DFT results

ZnGeN2 (space group R3m), (11-20) surface, 9.7 Å film
functional: rVV10
CBM depth below vacuum: 5.34 eV

Ge3 Mg2 O8, film with its surfaces parallel to the (100) planes, approximately 10 Å thick, indexed in the ordered unit cell, with Zn on the outermost Mg sites
functional: DFT (LDA)
CBM depth below vacuum: 4.05 eV

RuIr (space group Pmmn), (001) surface, 9.5 Å film
functional: DFT-PBE
density of states within about 0.2 eV of the Fermi energy: 1.432 states/eV per atom

ordered Ga<sub>0.5</sub>Al<sub>0.5</sub>P<sub>0.625</sub>As<sub>0.375</sub> (space group P1), neutral Vac<sub>Ga</sub> center (site 1 of 4), 32-atom supercell
functional: DFT-PBE
remark: doubtful: the moment doesn't fit the electron count, so bands are partly filled on this k-mesh
total spin magnetic moment of the cell: 0.674 Bohr magnetons
maximum spin magnetic moment on a single atom: 0.151 Bohr magnetons

2H-AlN
functional: DFT-HSE06
calculated band gap: 5.49 eV
lab value: band gap = 6.2 eV (2H, 300 K)

K4ZnAs2 (space group R-3m), (11-20) surface, 8.5 Å film
functional: DFT-PBEsol
CBM depth below vacuum: 2.62 eV

Pt2Mo-type VNi<sub>2</sub> (100), 6.3 Å thick layer
functional: DFT (LDA)
remark: doubtful: it includes the strain energy of another functional's geometry
surface energy γ: 3.21 J/m²

ordered Ba<sub>0.5</sub>Sr<sub>0.5</sub>TiTe<sub>3</sub> (space group P-6m2)
functional: MACE-MPA-0 (machine-learned potential)
mean atomic volume: 31.2 Å^3/atom

dhcp Co (0001), 9.9 Å thick layer
functional: DFT-r2SCAN
density of states within about 0.2 eV of the Fermi energy: 0.779 states/eV per atom
spin polarization near the Fermi level: -68.81 %
maximum spin magnetic moment on a single atom: 1.899 Bohr magnetons

ordered NaTa<sub>0.5</sub>Nb<sub>0.5</sub>O<sub>3</sub> (space group R3), neutral Vac<sub>O</sub> center (site 2 of 2), 40-atom supercell
functional: DFT-PBEsol
remark: doubtful: the moment doesn't fit the electron count, so bands are partly filled on this k-mesh
total spin magnetic moment of the cell: 1.111 Bohr magnetons
maximum spin magnetic moment on a single atom: 0.285 Bohr magnetons

Ga1 Ge2 Sb1 Te5 (space group P3m1), neutral Ge<sub>Sb</sub> center, 36-atom supercell, referenced to the pure elements
functional: rev-vdW-DF2
E<sub>f</sub>: 0.07 eV

ordered W<sub>0.5</sub>Mo<sub>0.5</sub>S<sub>1.25</sub>Se<sub>0.75</sub> (space group P3m1)
functional: GFN1-xTB (tight binding)
remark: doubtful: it relaxed to a cell whose proportions differ from the given one's by over 8%
calculated widest gap in the density of states around E<sub>F</sub>: 0.543 eV
calculated energy of the lowest unoccupied state relative to the highest occupied state: 0.543 eV

BaSrZrTiO6 (space group Pmmm)
functional: rigid-ion Morse (force field)
mean atomic volume: 13.5 Å^3/atom

MnP-type NiGe (010), 5.2 Å thick layer
functional: DFT (LDA)
remark: doubtful: it includes the strain energy of another functional's geometry
surface energy γ: 1.82 J/m²

Mn1 S2 (space group Pa-3)
functional: DFT-PBEsol
spin polarization near the Fermi level: -94.60 %
maximum spin magnetic moment on a single atom: 1.097 Bohr magnetons
lab value: Mn1 S2 (pyrite, Pa-3): ordered moment = 5 μB (for Mn)

Ga2AlP3 (space group P3m1), neutral P-on-Ga antisite (site 2 of 2), 24-atom cell, from the pure elements
functional: PET-OMat-S (machine-learned potential)
E<sub>f</sub>: 2.42 eV

Ba2 Br1 Cl1 F2 (space group P4mm), Se<sub>Cl</sub> center, 1 out of 4
functional: DFT-PBE
remark: doubtful: it includes the strain energy of another functional's geometry
ΔE<sub>sub</sub>: 3.16 eV

Au2 Sn1 Te3 (100) (space group Imm2), 4.6 Å thick layer
functional: DFT-PBEsol
average nearest-neighbor distance: 2.657 Å
film thickness (nucleus to nucleus): 2.699 Å
shortest interatomic distance: 2.629 Å

O2 Si1 (space group P1), P<sub>O</sub> center (site 6 of 8), 1 out of 16
functional: DFT-PBEsol
total spin magnetic moment of the cell: 1 Bohr magnetons
maximum spin magnetic moment on a single atom: 0.367 Bohr magnetons

C4 Pd1 Pt1 Rb4 (11-20) (space group P-3m1), 10.7 Å thick layer
functional: DFT-PBEsol
surface energy γ: 0.33 J/m²

ordered Hf<sub>0.5</sub>Ti<sub>0.5</sub>H (space group Pm)
functional: DFT-PBE
average bond length from Hf to its 4 closest atoms: 1.993 Å

CuAl2-type Zr<sub>2</sub>Rh (101), 8.4 Å thick layer
functional: DFT-r2SCAN
average nearest-neighbor distance: 2.653 Å
film thickness (nucleus to nucleus): 6.943 Å
shortest interatomic distance: 2.605 Å

Al6 As5 P1 (10-10) (space group P31m), 12.0 Å thick layer
functional: SCAN
CBM depth below vacuum: 3.80 eV

Al1 Zn1 (11-20) (space group R-3m), 5.7 Å thick layer
functional: DFT-PBE
surface energy γ: 0.81 J/m²